{"compound": "Sc3Rh2", "system": "(0001) film, about 11 Å thick, with Hf for the outermost Sc", "method": "PBEsol+DMFT", "largest long-lived d-shell local moment in the paramagnetic state [Bohr magnetons]": 0.023, "largest instantaneous d-electron local moment [Bohr magnetons]": 1.195, "quasi-particle mass in units of the bare band mass": 1.007}
{"compound": "Co1 Mo2 Ti3", "space_group": "P4/mmm", "system": "(110) surface, 8.7 Å thin film", "method": "DFT (r2SCAN)", "remark": "doubtful", "mean nearest-neighbour distance [angstrom]": 2.576, "extent of the slab's atomic coordinates along the surface normal [angstrom]": 6.535, "shortest interatomic distance [angstrom]": 2.444}
{"compound": "Sn1 Ta1 Ti2", "space_group": "P4₂/mmc", "system": "substitutional Zr on the Ti site, 1 of 16 replaced", "method": "DFT-PBEsol", "density of electronic states g(E) within roughly 0.4 eV on either side of the Fermi level [states/eV per atom]": 1.375}
{"compound": "Ir1 O4 Ta1", "space_group": "C2/m", "system": "(100) surface, 11.9 Å thin film", "method": "sX-LDA", "calculated VBM–CBM gap [eV]": 2.5}
{"compound": "Lu2 O5 Zr1", "space_group": "Cmcm", "method": "hybrid DFT (HSE06)", "calculated VBM–CBM gap [eV]": 5.8}
{"compound": "Al2 Lu1 Ni1", "space_group": "Cmcm", "method": "r2SCAN-L", "density of electronic states g(E) within roughly 0.2 eV on either side of the Fermi level [states/eV per atom]": 0.397}
{"compound": "Cl2 O6 P2 Te1", "space_group": "P3̄", "method": "SevenNet-0+D3(BJ) (machine-learned potential)", "volume [Å^3/atom]": 20}
{"compound": "Cu2 Hf1 Mg2 O8 Si1", "space_group": "C2/m", "method": "PBEsol+DMFT", "calculated VBM–CBM gap [eV]": 4.5}
{"compound": "B6 Nb1 W2", "space_group": "R3̄m", "method": "PET-OMAD-S (machine-learned potential)", "G_VRH [GPa]": 160.9, "E_Hill [GPa]": 406.1, "maximum phonon frequency at Γ (simulation cell) [cm^-1]": 880.9, "alloy formation enthalpy from the P6/mmm parent compounds NbB₂ and WB₂ [meV atom⁻¹]": -8.151, "Poisson's ratio (Hill)": 0.262, "polycrystalline longitudinal sound velocity [km s⁻¹]": 6.736}
{"compound": "Cu2 Ir1 Sc4 Zn1", "space_group": "R3̄m", "method": "MACE-MPA-0 (machine-learned potential)", "elastic stiffness constant C44 [GPa]": 42.52, "Poisson's ratio (Hill)": 0.282, "polycrystalline longitudinal sound velocity [km s⁻¹]": 4.835, "S-wave velocity of the polycrystalline material [km s⁻¹]": 2.666, "Debye temperature (elastic) [K]": 340.5}
{"compound": "TiCu6Al", "space_group": "Pmm2", "method": "SG4", "density of electronic states g(E) within roughly 0.4 eV on either side of the Fermi level [states/eV per atom]": 0.465}
{"compound": "Ba1 Pt3", "space_group": "C2/m", "system": "neutral vacancy on the Pt sublattice (site 3 of 3), 36-atom simulation cell", "method": "DFT-PBEsol", "density of electronic states g(E) within roughly 0.4 eV on either side of the Fermi level [states/eV per atom]": 0.569}
{"compound": "trirutile-type lithium hexafluorogermanate", "system": "(001) surface, 8.8 Å thin film", "method": "hybrid DFT (HSE06)", "surface energy σ [J/m2]": 0.3}
{"compound": "As2 Ge3 P1", "space_group": "C2/m", "system": "2D sheet, 1L nanosheet", "method": "HSE06+D3(BJ)", "calculated VBM–CBM gap [eV]": 2.3}
{"compound": "Ga1 Ir1 O4", "space_group": "I4₁md", "method": "hybrid DFT (HSE06)", "bulk elastic modulus [GPa]": 256}
{"compound": "Rb2PbSnF6", "space_group": "R3", "system": "Cl substituting for F (next to 1 Sn), 1 in 24", "method": "hybrid DFT (HSE06)", "substitutional energy [eV]": 1.7}
{"compound": "Ba1 Bi1 O6 Sb1 Sr1", "space_group": "R3", "system": "substitutional Pb on the Bi site, 1 of 4 replaced", "method": "r2SCAN+rVV10", "max. atomic spin moment m_s [Bohr magnetons]": 0.175}
{"compound": "Ag1 Al1 Co2", "space_group": "P3m1", "system": "(112̄0) surface, 5.4 Å thin film", "method": "DFT (r2SCAN)", "surface energy σ [J/m2]": 1.5}
{"compound": "Y3IrNi2Al3", "space_group": "P-62m", "system": "(10-10) surface, 18.1 Å film", "method": "DFT (LDA)", "density of electronic states g(E) within roughly 0.2 eV on either side of the Fermi level [states/eV per atom]": 0.856}
{"compound": "MnNi3Ga", "system": "(110) film, about 8 Å thick (on the ordered crystal's own axes), with Pt for the outermost Ni", "method": "hybrid DFT (HSE06)", "remark": "doubtful: the cells may differ in a second way, such as a distortion that only some of them made, so their differences needn't come from the stated change", "density of electronic states g(E) within roughly 0.2 eV on either side of the Fermi level [states/eV per atom]": 0.288, "spin polarisation near the Fermi level [%]": -6.30, "max. atomic spin moment m_s [Bohr magnetons]": 4.253}
{"compound": "Al1 Ba1 F1 O4 Sr2", "space_group": "I4/mcm", "system": "substitutional Ca on the Sr site, 1 of 8 replaced", "method": "HSEsol", "calculated largest gap near E_F [eV]": 6.208, "calculated occupied-unoccupied gap [eV]": 6.208}
{"compound": "Hg7 Se3 Te4", "space_group": "Cm", "system": "substitutional Ag on the Hg site (site 6 of 7), 1 of 21 replaced", "method": "r2SCAN+SOC", "remark": "doubtful: it includes the strain energy of another functional's geometry", "substitutional energy [eV]": 0.5}
{"compound": "C1 N2 Nb6", "space_group": "P3̄1m", "system": "(101̄0) surface, 18.4 Å thin film", "method": "vdW-DF3-opt2", "density of electronic states g(E) within roughly 0.2 eV on either side of the Fermi level [states/eV per atom]": 0.572}
{"compound": "Ag4 Ge1 Se8 Ti1 Zn2", "space_group": "C2", "method": "hybrid DFT (HSE06)", "average bond length from Ge to its 4 closest atoms [angstrom]": 2.379, "average bond length from Ti to its 4 closest atoms [angstrom]": 2.391}